Calculations on VCoNiSi₃ (space group R3m, no. 160) with DFT (r2SCAN) yield a lattice constant a of 3.782 Å, a lattice constant c of 37.63 Å, a density of 5.406 g/cm³, a mean distance to the nearest neighbour of 2.316 Å, a shortest distance from V to its first shell of neighbours of 2.307 Å and a longest distance from V to its first shell of neighbours of 2.692 Å.
With PBE+D3(BJ), we obtain for HfSnS₄ (space group P3̄m1, no. 164) (biaxially strained by +0.8% in the (0001) plane) a lattice constant a of 3.660 Å, a lattice constant c of 11.52 Å, a density of 5.283 g/cm³, a mean distance to the nearest neighbour of 2.565 Å, a shortest distance from Hf to its first shell of neighbours of 2.550 Å and a longest distance from Hf to its first shell of neighbours of 2.550 Å.